Simulation summary

Q: What does r2SCAN+D3(BJ) give for a sheet of BSe (R-3m) (1 layer)?
A: The absorptance of the freestanding film at 589 nm is 0.000 % and the absorptance of the freestanding film at 193 nm is 26.83 %.

Q: What does TASK give for pyrite-type SiN2(001) (film thickness 4.4 Å)?
A: The absorptance of the freestanding film at 589 nm is 0.000 % and the absorptance of the freestanding film at 193 nm is 3.663 %.

Q: What does rVV10 give for a sheet of HgPH3 (P21/m) (1 layer)?
A: The absorptance of the freestanding film at 589 nm is 0.000 % and the absorptance of the freestanding film at 193 nm is 4.955 %.

Q: What does mTASK give for a sheet of SnPtS2Se2 (C2/m) (2 layers)?
A: The absorptance of the freestanding film at 589 nm is 0.841 % and the absorptance of the freestanding film at 193 nm is 19.30 %.